Calculated properties

DFT-r2SCAN gives a single GeS sheet adopting the SnS crystal structure (at +2% biaxial strain, relaxed from a polar start) (remark: not checked against measurements) an in-plane lattice constant along armchair of 4.784 Å, a zigzag-direction cell parameter of 3.606 Å, a thickness t between the top and bottom planes of atoms of 2.59 Å, a polar displacement of the metal atoms along the armchair direction of 0.798 Å, an in-plane 2D polarization of 544 pC/m and an effective charge per metal atom averaged over the polar displacement of 3.7 e.